Computed values

hybrid DFT (HSE06) gives Sr2Pd4AuGa3 in P-4m2 a heat of formation of -0.77 eV atom⁻¹.
DFT (r2SCAN) gives a neutral molybdenum-on-tantalum antisite in Mo2 Ta1 W5 in I4/mmm, no. 139 (32-atom cell, from the pure elements) a defect formation energy of 0.33 eV.
DFT (r2SCAN) predicts that Al1 Co1 Ga1 Hf1 Ir2 Ti2 in I2₁2₁2₁, no. 24 has a calculated VBM–CBM gap of 0.00 eV.
r²SCAN+rVV10 gives the Mg1 Ni1 Si1(100) surface in P4/nmm, no. 129 (5.8 Å film) a surface energy γ of 1.49 J/m².
DFT (PBEsol) predicts that Ga6 N1 Ti10 in P-31m, no. 162 has an elastic modulus C33 of 182.3 GPa, an elastic modulus C44 of 86.64 GPa and a Poisson's ratio (Hill) of 0.272.
revM11 predicts that ZnSiO3 in Pnma has a calculated largest eigenvalue gap in the neighborhood of the Fermi level of 12.22 eV and a calculated HOMO-LUMO gap of 12.22 eV.
MS0 predicts that a substitutional lithium impurity at the magnesium site in Ag1 Ba1 Mg1 in Pnma, no. 62 (1 in 8) has a D(E) averaged from about 0.4 eV below to about 0.4 eV above EF of 0.670 states/eV per atom.
DFT (PBEsol) gives Al3 Mn4 in I4/mmm, no. 139 (remark: without LO-TO splitting) a highest Γ-point phonon frequency of 415 cm-1.
DFT (r2SCAN) gives Te substituting for Sb in KBaSb in F-43m (1 in 8) a calculated HOMO-LUMO gap of 0.000 eV.
DFT (r2SCAN) predicts that a substitutional selenium impurity at the nickel site in Ge1 Ni2 O4 in Fd-3m, no. 227 (25% Se) (remark: doubtful: the cell's symmetry or starting geometry may have kept it from a lower structure) has a doped-site bond distance d_avg, averaged over the 6 nearest neighbours of 2.287 Å and a change in average atomic volume of 23.44 %.
DFT (PBEsol) gives a substitutional gold impurity at the platinum site in Al3 Co1 Ni1 Pt1 in P4/mmm, no. 123 (1 in 8) a D(E) averaged from about 0.4 eV below to about 0.4 eV above EF of 0.441 states/eV per atom.
optB88-vdW predicts that a (110) film of BaSr2Zn (about 8 Å thick (on the ordered crystal's own axes)) has a WF of 1.13 eV.
DFT (r2SCAN) predicts that a substitutional manganese impurity at the indium site in wurtzite InP in P6₃mc, no. 186 (1 in 18) has a lattice parameter a of 4.149 Å, a lattice parameter c of 6.834 Å, a doped-site bond distance d_avg, averaged over the 4 nearest neighbours of 2.424 Å and a change in average atomic volume of -1.117 %.
PET-MAD-S 1.6 (machine-learned potential) gives the Ag2 Al1 Cu1(110) surface in P4mm, no. 99 (4.3 Å film) a surface energy γ of 1.16 J/m².
DFT (LDA) predicts that Mg1 Rh2 Si1 in Fm-3m, no. 225 (remark: doubtful: it includes the strain energy of another functional's geometry) has a heat of formation of -0.79 eV atom⁻¹.
N12 gives the Cu2 Ir1 Sc4 Zn1(10-10) surface in R-3m, no. 166 (6.6 Å film) a D(E) averaged from about 0.2 eV below to about 0.2 eV above EF of 0.841 states/eV per atom.
r²SCAN-L gives SrPtZn in P-6m2 (remark: doubtful: it includes the strain energy of another functional's geometry) a heat of formation of -0.76 eV atom⁻¹.
DFT (r2SCAN) gives a substitutional sulfur impurity at the selenium site in rock salt MgSe (1 in 27) a lattice parameter a of 5.463 Å, a doped-site bond distance d_avg, averaged over the 6 nearest neighbours of 2.670 Å and a change in average atomic volume of -0.522 %.
DFT (r2SCAN) gives a neutral radium vacancy in Br4 Ra1 Sr1 in R-3m, no. 166 (24-atom cell, from the pure elements) a defect formation energy of 9.70 eV.
DFT (LDA) gives the Au2 Br1 Cs3(101) surface in P4/mmm, no. 123 (8.0 Å film) (remark: doubtful: it includes the strain energy of another functional's geometry) a surface energy γ of 0.23 J/m².
r²SCAN+rVV10 gives Ni1 P1 Se3 in C2/m, no. 12 (remark: not the ground state) a maximum atom-resolved spin moment of 1.363 Bohr magnetons.
DFT (PBEsol) gives Au3 Sc3 Sn1 Zn2 in Amm2, no. 38 a mean atomic volume of 18.4 Å^3/atom.
DFT (PBEsol) predicts that the (010) surface of BaCu2Al in Pmmn (10.4 Å film) (remark: doubtful) has a D(E) averaged from about 0.2 eV below to about 0.2 eV above EF of 0.660 states/eV per atom.
DFT (PBEsol) predicts that the O7 V2 Y2(110) surface in C2/m, no. 12 (10.7 Å film) has an ionization potential of 3.09 eV.
HISS+SOC gives Si8 Ti1 V2 W1 in P2, no. 3 a D(E) averaged from about 0.4 eV below to about 0.4 eV above EF of 0.233 states/eV per atom.
hybrid DFT (HSE06) gives Ag1 Sc1 Te2 in P-3m1, no. 164 a heat of formation of -0.98 eV atom⁻¹.
HSE06+D3(BJ) gives Mo2 Se5 Te1 V1 in Cm, no. 8 a maximum atom-resolved spin moment of 1.246 Bohr magnetons.
DFT (r2SCAN) gives the neutral oxygen interstitial in Ca1 In9 Y2 in P4/mmm, no. 123 (24-atom cell) a maximum atomic displacement in the host lattice of 0.157 Å.
DFT (r2SCAN) predicts that a neutral antimony vacancy (site 1 of 2) in As2 B5 P1 Sb2 in Imm2, no. 44 (50-atom cell, from the pure elements) has a defect formation energy of 4.67 eV.
hybrid DFT (HSE06) gives the Bi1 K2 Rb1(11-20) surface in P-6m2, no. 187 (12.4 Å film) a calculated smallest direct gap of 0.483 eV.
hybrid DFT (HSE06) gives Li substituting for Sc in wolframite-type ScTaO4 in P2/c (1 in 4) a calculated largest eigenvalue gap in the neighborhood of the Fermi level of 3.269 eV, a calculated HOMO-LUMO gap of 1.843 eV and a maximum atom-resolved spin moment of 0.714 Bohr magnetons.
r²SCAN+D3(BJ) predicts that the Cu8 Sn1(001) surface in I4/mmm, no. 139 (5.6 Å film) has a D(E) averaged from about 0.2 eV below to about 0.2 eV above EF of 0.389 states/eV per atom.